First-principles data

DFT-r2SCAN predicts that the (1 0 0) surface of ScPd2Cu (I4/mmm) (8.0 Å film) has a work function of 3.96 eV.